Q: What does HSE06 give for an N dangling bond (backed by two Ga and one Al) with O in place of the N near the interface of Al2O3 on Al0.25Ga0.75N(0001) (1.3 Å into the Al0.25Ga0.75N from interface 2, the N face, (000-1), of Al0.25Ga0.75N against Al2O3) (remark: one site in one model; shallow levels aren't counted)?
A: The stable charge state for E_F from E_V to E_C in Al0.25Ga0.75N is 0.00 e.

Q: What does HSE06 give for an N dangling bond (backed by three Ga) with added H near the interface of SiO2 on the polar faces of Al0.25Ga0.75N (1.1 Å into the Al0.25Ga0.75N from interface 2, the N face, (000-1), of Al0.25Ga0.75N against SiO2) (remark: one site in one model; shallow levels aren't counted; a lower structure may be missing)?
A: The stable charge state for E_F from E_V to E_C in Al0.25Ga0.75N is 0.00 e.